Calculated properties

Compound, Symmetry, Functional, Result
Ta5Pt, Cmmm, PET-OMat-S (machine-learned potential), Voigt–Reuss–Hill shear modulus 62.07 GPa; VRH Young's modulus 169.1 GPa; νH 0.362; longitudinal wave speed cL in a polycrystal 4.080 km s⁻¹; transverse sound velocity vt of the polycrystalline aggregate 1.898 km s⁻¹; Debye temperature from elastic constants 244.3 K
Ca2PtN2, #139, SevenNet-l3i5 (machine-learned potential), Voigt–Reuss–Hill shear modulus 37.93 GPa; VRH Young's modulus 95.49 GPa; elastic stiffness coefficient c11 104.2 GPa; elastic stiffness coefficient c12 23.94 GPa; elastic stiffness coefficient c13 39.78 GPa; elastic stiffness coefficient c33 221.7 GPa
BaCuTe2, #119, SevenNet-l3i5 (machine-learned potential), Voigt–Reuss–Hill shear modulus 17.79 GPa; VRH Young's modulus 47.24 GPa; elastic stiffness coefficient c11 75.45 GPa; elastic stiffness coefficient c12 25.76 GPa; elastic stiffness coefficient c13 35.81 GPa; elastic stiffness coefficient c33 66.10 GPa
MgLa2Ga3, P4/mmm, PET-OMat-S (machine-learned potential), Voigt–Reuss–Hill shear modulus 25.63 GPa; VRH Young's modulus 65.67 GPa; elastic stiffness coefficient c11 63.11 GPa; elastic stiffness coefficient c12 39.92 GPa; elastic stiffness coefficient c13 39.79 GPa; elastic stiffness coefficient c33 90.81 GPa
HfReB2, #38, PET-OMAD-S (machine-learned potential), Voigt–Reuss–Hill shear modulus 120.6 GPa; VRH Young's modulus 309.2 GPa; νH 0.282; longitudinal wave speed cL in a polycrystal 5.218 km s⁻¹; transverse sound velocity vt of the polycrystalline aggregate 2.877 km s⁻¹; Debye temperature from elastic constants 429.1 K
TiNiPt3, #8, SevenNet-l3i5 (machine-learned potential), Voigt–Reuss–Hill shear modulus 54.92 GPa; VRH Young's modulus 152.0 GPa; Γ-point frequency of the computational cell's topmost phonon branch 206.6 cm⁻¹; alloy formation enthalpy from the I4/m parent compounds TiNi4 and TiPt4 -16.05 meV atom⁻¹; νH 0.384; longitudinal wave speed cL in a polycrystal 4.315 km s⁻¹
CaYB2O6, #148, GGA-PBEsol, Voigt–Reuss–Hill shear modulus 38.46 GPa; VRH Young's modulus 102.3 GPa; elastic stiffness coefficient c11 183.6 GPa; elastic stiffness coefficient c12 84.60 GPa; elastic stiffness coefficient c13 74.58 GPa; elastic stiffness coefficient c33 107.7 GPa
ordered Cd0.75Hg0.25S0.75Se0.25, #160, Stillinger-Weber (force field), Voigt–Reuss–Hill shear modulus 34.24 GPa; VRH Young's modulus 86.35 GPa; elastic stiffness coefficient c11 109.3 GPa; elastic stiffness coefficient c12 38.51 GPa; elastic stiffness coefficient c13 33.75 GPa; elastic stiffness coefficient c33 111.3 GPa
CaMgSi2Al, #119, MACE-MPA-0 (machine-learned potential), Voigt–Reuss–Hill shear modulus 23.28 GPa; VRH Young's modulus 61.65 GPa; elastic stiffness coefficient c11 94.50 GPa; elastic stiffness coefficient c12 33.37 GPa; elastic stiffness coefficient c13 40.04 GPa; elastic stiffness coefficient c33 112.6 GPa
Bi2AsSe2, #12, SevenNet-l3i5 (machine-learned potential), Voigt–Reuss–Hill shear modulus 8.47 GPa; VRH Young's modulus 22.12 GPa; Γ-point frequency of the computational cell's topmost phonon branch 218.9 cm⁻¹; νH 0.305; longitudinal wave speed cL in a polycrystal 2.034 km s⁻¹; transverse sound velocity vt of the polycrystalline aggregate 1.076 km s⁻¹
LiIrBiAsO6, R3, MACE-MPA-0 (machine-learned potential), Voigt–Reuss–Hill shear modulus 34.39 GPa; VRH Young's modulus 89.97 GPa; elastic stiffness coefficient c11 151.6 GPa; elastic stiffness coefficient c12 55.32 GPa; elastic stiffness coefficient c13 47.38 GPa; elastic stiffness coefficient c33 109.5 GPa
Rh7Ga, Fm-3m, GGA-PBEsol, Voigt–Reuss–Hill shear modulus 140.4 GPa; VRH Young's modulus 359.7 GPa; elastic stiffness coefficient c11 403.0 GPa; elastic stiffness coefficient c12 208.9 GPa; elastic stiffness coefficient c44 179.8 GPa; νH 0.281
ordered In0.75Ga0.25Sb, #121, PET-OMAD-S (machine-learned potential), Voigt–Reuss–Hill shear modulus 20.94 GPa; VRH Young's modulus 54.01 GPa; elastic stiffness coefficient c11 60.69 GPa; elastic stiffness coefficient c12 33.78 GPa; elastic stiffness coefficient c13 33.60 GPa; elastic stiffness coefficient c33 62.10 GPa
SrPdF6, #166, GGA-PBEsol, Voigt–Reuss–Hill shear modulus 19.26 GPa; VRH Young's modulus 52.13 GPa; elastic stiffness coefficient c11 68.12 GPa; elastic stiffness coefficient c12 50.36 GPa; elastic stiffness coefficient c13 42.46 GPa
ordered Al0.5In0.5GaO3, #8, SevenNet-l3i5+D3(BJ) (machine-learned potential), Voigt–Reuss–Hill shear modulus 43.71 GPa; VRH Young's modulus 107.2 GPa; Γ-point frequency of the computational cell's topmost phonon branch 713.8 cm⁻¹; alloy formation enthalpy from the Cmc21 parent compounds InGaO3 and AlGaO3 30.20 meV atom⁻¹; νH 0.227
Ag2AlIn, R3m, PET-MAD-S 1.6 (machine-learned potential), Voigt–Reuss–Hill shear modulus 20.41 GPa; VRH Young's modulus 55.56 GPa; elastic stiffness coefficient c11 113.4 GPa; elastic stiffness coefficient c12 50.71 GPa; elastic stiffness coefficient c13 41.21 GPa; elastic stiffness coefficient c33 108.2 GPa
Na2HOBr, #11, SevenNet-0 (machine-learned potential), Voigt–Reuss–Hill shear modulus 9.32 GPa; VRH Young's modulus 24.47 GPa; νH 0.312; longitudinal wave speed cL in a polycrystal 3.543 km s⁻¹; transverse sound velocity vt of the polycrystalline aggregate 1.851 km s⁻¹; Debye temperature from elastic constants 237.8 K
BaAgSbSe3, #11, GGA-PBEsol, Voigt–Reuss–Hill shear modulus 20.87 GPa; VRH Young's modulus 53.27 GPa; νH 0.276; longitudinal wave speed cL in a polycrystal 3.310 km s⁻¹; transverse sound velocity vt of the polycrystalline aggregate 1.841 km s⁻¹
LiVS3, Cm, PET-MAD-S 1.6 (machine-learned potential), Voigt–Reuss–Hill shear modulus 6.12 GPa; VRH Young's modulus 16.33 GPa; νH 0.334; longitudinal wave speed cL in a polycrystal 3.310 km s⁻¹; transverse sound velocity vt of the polycrystalline aggregate 1.652 km s⁻¹; Debye temperature from elastic constants 194.6 K
CaY2InN, #123, SevenNet-0 (machine-learned potential), Voigt–Reuss–Hill shear modulus 34.16 GPa; VRH Young's modulus 87.34 GPa; elastic stiffness coefficient c11 132.4 GPa; elastic stiffness coefficient c12 54.73 GPa; elastic stiffness coefficient c13 38.53 GPa; elastic stiffness coefficient c33 83.86 GPa
YScIn6, #123, MACE-MPA-0 (machine-learned potential), Voigt–Reuss–Hill shear modulus 25.73 GPa; VRH Young's modulus 66.56 GPa; elastic stiffness coefficient c11 82.06 GPa; elastic stiffness coefficient c12 45.75 GPa; elastic stiffness coefficient c13 33.54 GPa; elastic stiffness coefficient c33 94.21 GPa
Ga4In2N2SbAs3, #1, GGA-PBEsol, Voigt–Reuss–Hill shear modulus 40.85 GPa; VRH Young's modulus 104.7 GPa; Γ-point frequency of the computational cell's topmost phonon branch 590.2 cm⁻¹; alloy formation enthalpy from the Imm2 parent compounds Ga2InNSb2 and Ga2InNAs2 13.11 meV atom⁻¹; νH 0.281; longitudinal wave speed cL in a polycrystal 4.757 km s⁻¹
Ca3SiO, Imma, GGA-PBEsol, Voigt–Reuss–Hill shear modulus 32.25 GPa; VRH Young's modulus 82.92 GPa; νH 0.286; longitudinal wave speed cL in a polycrystal 6.328 km s⁻¹; transverse sound velocity vt of the polycrystalline aggregate 3.466 km s⁻¹; Debye temperature from elastic constants 421.6 K
SrSnF6, #225, SevenNet-0 (machine-learned potential), Voigt–Reuss–Hill shear modulus 19.39 GPa; VRH Young's modulus 51.72 GPa; elastic stiffness coefficient c11 130.6 GPa; elastic stiffness coefficient c12 12.32 GPa; elastic stiffness coefficient c44 7.06 GPa; νH 0.333
Y2MnRu3Si4, #21, MACE-MPA-0 (machine-learned potential), Voigt–Reuss–Hill shear modulus 61.81 GPa; VRH Young's modulus 160.1 GPa; Γ-point frequency of the computational cell's topmost phonon branch 381.5 cm⁻¹; alloy formation enthalpy from the I4/mmm parent compounds YMn2Si2 and YRu2Si2 10.79 meV atom⁻¹; νH 0.295; longitudinal wave speed cL in a polycrystal 5.759 km s⁻¹
Sc3Ag2, #164, PET-OMat-S (machine-learned potential), Voigt–Reuss–Hill shear modulus 23.53 GPa; VRH Young's modulus 63.06 GPa; elastic stiffness coefficient c11 95.87 GPa; elastic stiffness coefficient c12 57.47 GPa; elastic stiffness coefficient c13 42.22 GPa; elastic stiffness coefficient c33 115.6 GPa
ScZr2N2, Immm, MACE-MPA-0 (machine-learned potential), Voigt–Reuss–Hill shear modulus 87.12 GPa; VRH Young's modulus 216.6 GPa; νH 0.243; longitudinal wave speed cL in a polycrystal 6.613 km s⁻¹; transverse sound velocity vt of the polycrystalline aggregate 3.852 km s⁻¹; Debye temperature from elastic constants 522.3 K
HfZr2Cu, P4/mmm, PET-OMat-S (machine-learned potential), Voigt–Reuss–Hill shear modulus 49.93 GPa; VRH Young's modulus 129.2 GPa; elastic stiffness coefficient c11 170.8 GPa; elastic stiffness coefficient c12 64.90 GPa; elastic stiffness coefficient c13 81.81 GPa; elastic stiffness coefficient c33 142.9 GPa
ZrAg5, #65, EAM (force field), Voigt–Reuss–Hill shear modulus 24.36 GPa; VRH Young's modulus 67.49 GPa; νH 0.385; longitudinal wave speed cL in a polycrystal 3.659 km s⁻¹; transverse sound velocity vt of the polycrystalline aggregate 1.581 km s⁻¹; Debye temperature from elastic constants 203.3 K
HfAuAl, P63/mmc, PET-OMat-S (machine-learned potential), Voigt–Reuss–Hill shear modulus 52.85 GPa; VRH Young's modulus 138.6 GPa; relative energy E_rel (reference: F-43m structure) -28.73 meV atom⁻¹; νH 0.311; longitudinal wave speed cL in a polycrystal 3.954 km s⁻¹; transverse sound velocity vt of the polycrystalline aggregate 2.071 km s⁻¹
Ta3Nb2Mo, Cmmm, MACE-MPA-0 (machine-learned potential), Voigt–Reuss–Hill shear modulus 36.38 GPa; VRH Young's modulus 102.9 GPa; Γ-point frequency of the computational cell's topmost phonon branch 207.7 cm⁻¹; alloy formation enthalpy from the Cmmm parent compounds Nb5Mo and Ta5Mo -15.76 meV atom⁻¹; νH 0.414; longitudinal wave speed cL in a polycrystal 4.389 km s⁻¹
VW3, #123, MACE-MPA-0 (machine-learned potential), Voigt–Reuss–Hill shear modulus 120.9 GPa; VRH Young's modulus 324.3 GPa; relative energy E_rel (reference: Fm-3m structure) 14.20 meV atom⁻¹; νH 0.341; longitudinal wave speed cL in a polycrystal 5.576 km s⁻¹; transverse sound velocity vt of the polycrystalline aggregate 2.739 km s⁻¹